Within DFT (LDA), Ge4S3Se5 (C2) (-2% biaxial strain in the (001) plane) is found to have a hole mass (harmonic mean over directions) of 0.382 m_e, an energy relative to the unstrained cell of 4.741 meV/atom and a mean in-plane stress, positive in tension of -1.589 GPa. Within DFT (r2SCAN), GaIn3Cu4O8 (P2/m, monoclinic) (remark: doubtful) is found to have a hole mass (harmonic mean over directions) of 2.854 m_e. Within GFN1-xTB (tight binding), GeSi2N4 (Pm, monoclinic) (ε = +3% along [100], all other strain components zero) is found to have a hole mass (harmonic mean over directions) of 1.989 m_e, an energy relative to the unstrained cell of 7.685 meV/atom and a uniaxial stress, positive in tension of 7.018 GPa. Within DFT (r2SCAN), Mo2W2SSe7 (P3m1, trigonal) (under biaxial strain of -2.4% in the (0001) plane) (remark: doubtful) is found to have a hole mass (harmonic mean over directions) of 1.357 m_e. Pb2SnSeTe2 (P-3m1, trigonal) was studied in DFT (r2SCAN), where its hole mass (harmonic mean over directions) equals 0.104 m_e. Within DFT (PBEsol), BaAl2SnO6 (R32) (remark: doubtful: the gap is so narrow that the bands may be inverted) is found to have a hole mass (harmonic mean over directions) of 1.097 m_e. Within DFT (PBEsol), rhombohedral diindium trioxide (under biaxial strain of -2.4% in the (0001) plane) (remark: doubtful) is found to have a hole mass (harmonic mean over directions) of 1.278 m_e and an energy relative to the unstrained cell of 15.03 meV/atom. Within DFT (r2SCAN), Ga2BP3 (Imm2, orthorhombic) is found to have a hole mass (harmonic mean over directions) of 0.244 m_e. Within DFT (PBEsol), Nb2LiKSe4 (P-3m1, trigonal) is found to have a hole mass (harmonic mean over directions) of 0.605 m_e. Within DFT (r2SCAN), cesium cadmium tribromide (P63/mmc, hexagonal) (+0.5% strain applied along the [0001] axis) (remark: doubtful) is found to have a hole mass (harmonic mean over directions) of 0.965 m_e. SnTiCa2O6 (Pmm2, orthorhombic) was studied in DFT (PBEsol) (remark: doubtful), where its hole mass (harmonic mean over directions) equals 1.523 m_e. LaBi3O8 (Cm) (+4.5% biaxial strain in the (100) plane) was studied in DFT (PBEsol), where its hole mass (harmonic mean over directions) equals 2.586 m_e, its energy relative to the unstrained cell equals 31.59 meV/atom and its mean in-plane stress, positive in tension equals 6.893 GPa. Within DFT (PBEsol), AlSc2N3 (Immm, orthorhombic) (under biaxial strain of +1% in the (001) plane) is found to have a hole mass (harmonic mean over directions) of 0.405 m_e, an energy relative to the unstrained cell of 3.193 meV/atom and a mean in-plane stress, positive in tension of 4.915 GPa. In the lab, unstrained TiO2 (anatase, I41/amd) shows a hole mass of 0.8 m_e. rutile titanium(IV) oxide (P42/mnm, tetragonal) (under biaxial strain of +1.5% in the (001) plane) was studied in DFT (PBE), where its hole mass (harmonic mean over directions) equals 5.687 m_e, its energy relative to the unstrained cell equals 4.811 meV/atom and its mean in-plane stress, positive in tension equals 4.679 GPa. Within vdW-DF-cx, Cd8S5Se3 (P3m1, trigonal) is found to have a hole mass (harmonic mean over directions) of 0.295 m_e. Within LAK, SnGaScO5 (P2/m, monoclinic) is found to have a hole mass (harmonic mean over directions) of 5.438 m_e.